SrZrO$_{3}$ (perovskite, 8 f.u. cell, 2 Hf in place of Zr), single quasirandom configuration, fully relaxed at zero pressure
functional: HSE06 on r²SCAN+rVV10 geometries
remark: not checked against measurements
energy relative to 0.75 perovskite SrZrO3 + 0.25 perovskite SrHfO3: -0.3 meV per formula unit